{"formula": "bare RuAl(110)", "case": "surface Ru atom (bonded to 6 Al and 4 Ru, and to 2 C of the adsorbate; 0.2 Å above the adsorbate-free surface's top heavy atom) beside intact adsorbed C2H4, coverage 1.00 per nm²", "xc": "PBEsol ΔSCF on r2SCAN+rVV10 geometries", "remark": "its lab check passed, but had no case like this", "ΔEB(Ru 3d5/2) relative to the substrate line [eV]": 0.34}